YAgSb2 (P4/nmm) was studied in DFT-r2SCAN, where its enthalpy of formation equals -0.7 eV atom⁻¹.
Within DFT-HSE06, CsGaSI2 (P-1, No. 2) is found to have a calculated energy band gap of 4.0 eV.
Within r2SCAN+rVV10, half-Heusler ScPdSb is found to have a volume of 21 Å³/atom.
Within DFT-r2SCAN, AcSbTe (I4/mmm) is found to have a photon-energy span of the hyperbolic band of 1.18 eV, a chroma in the L*a*b* color space of 23, a lightness L* of 55, an a* of 23, a color coordinate b* of -4 and a minimum ħω_p over polarizations of 1.69 eV.
Within r2SCAN+rVV10, La6ZnIn (P4/mmm, No. 123) is found to have a theoretical density of 6.83 g/cm3, a cohesive energy of the solid of 3.95 eV atom⁻¹ and an electronic density of states at the Fermi level N(EF) of 1.198 per eV per atom.
Within derived from harmonic phonons (r2SCAN+U, with PBEsol+U's Born charges), NASICON-type Li3V2(PO4)3 (R-3, No. 148) is found to have a harmonic volumetric heat capacity at 298 K (r2SCAN+U) of 2.39 MJ/(m³·K).
Within G0W0@r2SCAN, RbVCl6 (R-3) (start: r²SCAN) is found to have a minimum direct gap from r²SCAN-based G₀W₀ of 2.19 eV and a r2SCAN-based G0W0 direct–fundamental gap difference of 0.04 eV.
LuNiCd7 (Cmcm) was studied in DFT-PBEsol, where its average linear CTE at room temperature from full quasi-harmonic PBEsol calculations equals 27.4 ppm/°C, its magnitude ratio of negative to positive mode contributions to the CTE at room temperature (PBEsol) equals 0.0 % and its mismatch in average coefficient of linear thermal expansion (CLTE) at room temperature against a reference of 21 × 10⁻⁶/K (PBEsol) equals 0.8 ppm/°C.
Within r2SCAN+D4, α-HfNBr is found to have a CBM effective mass of 0.53 m0.
ThBe2H2 (P-3m1, No. 164) was studied in DFT-r2SCAN, where its ρ(300 K) equals 21 uOhm cm.
Hg6Si2O7 (C2/m, No. 12) was studied in DFT-r2SCAN, where its theoretical density equals 8.90 g/cm3, its energy above the convex hull of competing phases equals -37 meV atom⁻¹ and its cohesive energy of the solid equals 3.54 eV atom⁻¹. Measurements on it find a density of 9.4 g/cm³ (edgarbaileyite, directly measured).
Within r2SCAN+rVV10, Cs2As2P (Fmmm, No. 69) is found to have a Vzz(As) of -19.26 10²¹ V/m², an As quadrupolar asymmetry parameter ηQ of 0.67, a ν_NQR(⁷⁵As) of 77.66 MHz and a nuclear quadrupole coupling constant (NQCC) of ⁷⁵As of 144.8 MHz.
ordered W0.5Mo0.5Se2 (P-6m2, No. 187) was studied in r2SCAN+D4, where its volume equals 23 Å³/atom.
Within DFT-HSE06, CdClF (P4/nmm, No. 129) is found to have a calculated energy band gap of 3.9 eV.
rhombohedral BaTiO3 was studied in DFT-r2SCAN, where its shear modulus of elasticity equals 52 GPa and its E-modulus equals 135 GPa. When BaTiO3 (P4mm) is measured, the Young's modulus is 110 GPa. When BaTiO3 (tetragonal, P4mm) is measured, the shear modulus is 67 GPa (polycrystal, 293 K).
Within DFT-PBEsol, NaTaO3 (R3c, No. 161) (remark: without LO-TO splitting) is found to have a highest-frequency Γ mode without LO–TO splitting of 938 cm⁻¹.
Within r2SCAN+rVV10, CsIn2AsS2 (P-4m2, No. 115) is found to have an enthalpy of formation of -0.9 eV atom⁻¹.
K3ScCl6 (P2_1/c, No. 14) was studied in r2SCAN+rVV10, where its enthalpy of formation equals -2.4 eV atom⁻¹.
Within DFT-r2SCAN, Na6MgCH4I8 (F-43m, No. 216) is found to have an optical dielectric constant calculated with r2SCAN of 3.14.
Within r2SCAN, for the best-conducting or the mean polarisation, Cs2Hg3PbBi4 (P-4m2) (remark: above a zero of ε1 at 0.65 eV that is too damped to count) is found to have a lowest plasmon excitation energy (polarization-averaged or polarized along the best-conducting direction) of 9.03 eV.
LaFePO (P4/nmm, No. 129) was studied in PBEsol, at 300 K with vibrations, where its V(300 K) from PBEsol including phonons equals 15.92 Å³/atom.
Within DD-r2SCANH with spin-orbit coupling, RbB3O5 (C2/c, No. 15) is found to have a calculated energy band gap of 10.0 eV.
Within r2SCAN, of the electrons alone, at long wavelengths, Th(CN2)2 (I4/mcm) is found to have an optical anisotropy Δn of 0.751 and a n of 2.197.
Ca2AcSbO6 (Pc, No. 7) was studied in DFT-r2SCAN, where its calculated energy band gap equals 4.5 eV.
Within DFT-r2SCAN, PtS-type PtO is found to have a theoretical density of 13.61 g/cm3, an energy above the convex hull of competing phases of 106 meV atom⁻¹ and a cohesive energy of the solid of 4.66 eV atom⁻¹. In the lab, PtO (P42/mmc) shows a density of 14.1 g/cm³ (tetragonal, 298 K).
Na3Hg6Sn4F23 (P1, No. 1) was studied in DFT-r2SCAN, where its magnetic moment equals 0.0 μB per atom.
Within G0W0@r2SCAN, before the exciton, GeF3 (P2_1, No. 4) is found to have a calculated fundamental gap from G0W0 without electron–hole interaction of 7.89 eV.
KLi2BAs2 (I4/mmm, No. 139) was studied in r2SCAN+rVV10, where its minimum optical phonon frequency at q = 0 equals 69 cm⁻¹ and its highest zone-centre vibrational frequency including the LO shift equals 1077 cm⁻¹.
Within r2SCAN+rVV10, C40 TaSi2 is found to have a photon-energy span of the hyperbolic band of 0.00 eV, a chroma in the L*a*b* color space of 4, a lightness L* of 76, an a* of -2, a color coordinate b* of -4 and a minimum ħω_p over polarizations of 3.34 eV.
NiGe3P4 (P-43m, No. 215) was studied in r2SCAN+rVV10, where its theoretical density equals 4.45 g/cm3, its energy above the convex hull of competing phases equals 17 meV atom⁻¹ and its cohesive energy of the solid equals 4.07 eV atom⁻¹.
Within r2SCAN, for the best-conducting or the mean polarisation, Ca2PtIn (Fm-3m, No. 225) is found to have a lowest plasmon excitation energy (polarization-averaged or polarized along the best-conducting direction) of 10.92 eV.
NiPtP4 (P2_1/c, No. 14) was studied in DFT-r2SCAN, where its theoretical density equals 7.15 g/cm3, its energy above the convex hull of competing phases equals 29 meV atom⁻¹ and its cohesive energy of the solid equals 4.57 eV atom⁻¹.